DFT results

With HISS, we obtain for MgAsTe [Pmn21] a computed band gap E_g of 0.00 eV. In experiments on PdCu3 (Fm-3m), the band gap is 0 eV (a metal, no gap). Calculations on L12 PdCu3 with HSE06 yield a computed band gap E_g of 0.00 eV. With HISS, we obtain for ZrPd2Au [I4/mmm] a computed band gap E_g of 0.00 eV. Calculations on PbCd2Se3 [Imm2] with MS1 yield a computed band gap E_g of 1.74 eV. Calculations on CsAlSeS [Ama2] (+1% uniaxial strain along [001], other dimensions held) with MS2 yield a computed band gap E_g of 3.58 eV. Calculations on ZrTiPbN2 [Cmcm] with HSE06 yield a computed band gap E_g of 0.00 eV. With PBEsol, we obtain for MgPb4Se2S3 [Imm2] a computed band gap E_g of 0.34 eV. Calculations on NaGdSe2 [R-3m] (-2.4% biaxial strain in the (0001) plane) with HSE06 yield a computed band gap E_g of 2.14 eV. Experimentally, MgBi2O6 (P42/mnm) has an optical gap of 1.61 eV (diffuse reflectance). Calculations on MgBi2O6 [C2/m] with PBEsol (remark: doubtful: the gap is so narrow that the bands may be crossed or inverted) yield a computed band gap E_g of 0.03 eV. Calculations on In4HfO8 [C2/m] with SG4 yield a computed band gap E_g of 1.60 eV. With r2SCAN50+SOC, we obtain for SnPbCd2SeTe3 [Pm] a computed band gap E_g of 2.78 eV. With HISS+SOC, we obtain for Pd4Mg3Al [I4/mmm] a computed band gap E_g of 0.00 eV.